First-principles data

a Si dangling bond (backed by three N) with Al in place of the Si near the interface of SiO2 on Si3N4, 2.0 Å into the amorphous Si3N4 from interface 1 by DFT (r2SCAN) (remark: one site in one model; not checked against measurements) => passivation reaction energy (negative if exothermic) exchanging atoms with fcc Al and Si (Fermi level at mid-gap of amorphous Si3N4) -0.81 eV
Si dangling bond (backed by three O) with Al in place of the Si near the interface of SiO2 on Si(001), 3.1 Å into the amorphous SiO2 from interface 1 by hybrid DFT (HSE06) (remark: one site in one model; a hybrid's energy for a metal is a doubtful reference; not checked against measurements) => passivation reaction energy (negative if exothermic) exchanging atoms with fcc Al and Si (Fermi level at mid-gap of Si) -1.70 eV